BaAg2AuIn [Imm2]; r2SCAN (remark: metallic, and in good metals electrons carry most of the heat); K/G: 3.80; longitudinal sound velocity vL: 2.97 km s⁻¹; sound velocity vT (shear mode): 1.31 km s⁻¹; average acoustic velocity: 1.48 km s⁻¹; Debye temperature: 150 K; glass limit of κ_lat: 0.36 W/m-K
intermetallic La₂CuAuAl₆ [P4mm, tetragonal]; r2SCAN; CIE L*: 81; CIELAB a*: 0.00; CIELAB b*: 2; C* value in CIELAB color space: 2